First-principles data

* OH-terminated α-cristobalite SiO<sub>2</sub>(101), 4.9 single SiOH/nm², reaction O-H* + SiH3(NiPr2) → O-SiH3* + HNiPr2 (first ligand exchange), 1.63 nm² supercell: transition-state theory on rev-vdW-DF2//r2SCAN+rVV10 (remark: r2SCAN+rVV10 missed its lab check on barriers) log10 of the rate constant of crossing the barrier in s⁻¹ (from the adsorbed state, 100 °C) 7.1, log10 of the rate constant of crossing the barrier in s⁻¹ (from the adsorbed state, 200 °C) 8.2, log10 of the rate constant of crossing the barrier in s⁻¹ (from the adsorbed state, 300 °C) 8.9, log10 of the rate constant of crossing the barrier in s⁻¹ (from the adsorbed state, 400 °C) 9.4
* wurtzite GaN [P6<sub>3</sub>mc], defect pair of a nitrogen self-interstitial and a nitrogen self-interstitial, most stable configuration of each charge state: DFT (r2SCAN) (remark: not checked against measurements) relaxation volume (charge +1, Fermi level at the valence band top) 19.9 Å³, relaxation volume (charge +1, Fermi level at the conduction band bottom) 25.7 Å³, slope of the formation energy with tensile biaxial strain in the (001) plane (charge +1, Fermi level at the valence band top) -589 meV/%, slope of the formation energy with tensile strain under uniaxial stress along [100] (charge +1, Fermi level at the valence band top, minimum over orientations) -282 meV/%, slope of the formation energy with tensile strain under uniaxial stress along [100] (charge +1, Fermi level at the valence band top, maximum over orientations) -40 meV/%
* a-Si<sub>3</sub>N<sub>4</sub> with 4.3 NH<sub>2</sub>/nm² and 4.3 NH/nm², reaction N-H* + AlCl3 → N-AlCl2* + HCl, A = 1.16 nm², P = 10 Pa: transition-state theory on r2SCAN+rVV10 (remark: this method missed its lab check on sticking probabilities; its edge-sharing tetrahedra may be unusually reactive; one patch of a glass that a learned potential made; the slab has a lower form) Arrhenius activation energy of the reaction from the adsorbed state (250 °C) 1.11 eV, log10 of the prefactor of the reaction from the adsorbed state in s⁻¹ (250 °C) 12.4, log10 of the rate constant of the reaction from the adsorbed state in s⁻¹ (250 °C) 1.6, log10 of the reaction probability per collision (250 °C) 0.0
* elementary step cyclo[C(CH)CHCHCHCHCH]* → cyclo[C(C)CHCHCHCHCH]* + H* on the Mo(110) surface: optB88-vdW//rev-vdW-DF2 (remark: not checked against measurements) reaction energy (each species adsorbed separately) -0.24 eV